DFT results

DD-PBE0 predicts that selenium-site iodine (I_Se) in monoclinic ordered GeS1.5Se0.5 (space group Cm) (16.7% I) has a theoretical largest gap near EF of 1.633 eV, a theoretical E_gap (HOMO-LUMO) of 1.040 eV, a net spin magnetization integrated over the cell of 1 μ_B and a highest spin moment of any atom of 0.129 μ_B.
DSH predicts that BaAu2SiSe4 (space group I222) has a theoretical largest gap near EF of 1.964 eV and a theoretical E_gap (HOMO-LUMO) of 1.964 eV.
HISS gives orthorhombic La1 P1 S1 (space group Pnma) a theoretical largest gap near EF of 0.907 eV and a theoretical E_gap (HOMO-LUMO) of 0.907 eV.
HLE16 gives tellurium-site bismuth (Bi_Te) (site 1 of 4) in a sheet of S1 Sb2 Te2 (1 in 8) a theoretical largest gap near EF of 0.968 eV and a theoretical E_gap (HOMO-LUMO) of 0.000 eV.